FeGa in R-3m; r2SCAN+rVV10; energy of formation -0.12 eV per atom
LaSc2Ga2 in No. 139; rMS-RPBEl (remark: doubtful: it includes the strain energy of another functional's geometry); energy of formation -0.52 eV per atom